Ca$_3$O$_2$ (Fddd, orthorhombic) was studied in DFT (r2SCAN), where its D$_{calc}$ equals 2.80 g/cm3, its energy relative to the most stable decomposition products equals 139 meV atom⁻¹ and its cohesive energy E$_c$ equals 4.82 eV per atom. Within r²SCAN+U, Ba2Ti5ReO14 (R-3m) is found to have a D$_{calc}$ of 5.96 g/cm3 and an energy relative to the most stable decomposition products of 75 meV atom⁻¹. ZrAs$_2$O$_5$ (C2/c, monoclinic) was studied in r²SCAN+rVV10, where its D$_{calc}$ equals 4.68 g/cm3, its energy relative to the most stable decomposition products equals 44 meV atom⁻¹ and its cohesive energy E$_c$ equals 5.49 eV per atom. Ta$_2$MnCo$_3$ (P6$_3$/mmc, hexagonal) was studied in r²SCAN+rVV10, where its D$_{calc}$ equals 12.81 g/cm3, its energy relative to the most stable decomposition products equals 124 meV atom⁻¹, its cohesive energy E$_c$ equals 5.99 eV per atom and its DOS at the Fermi level equals 1.16 per eV per atom.